Formula; Symmetry; Functional; Calculated bandgap [eV]
Sr2AlAsO6; Fm-3m; HSE06 hybrid DFT; 3.26
Mn2GeO4; Pnma; HSE06 hybrid DFT; 2.90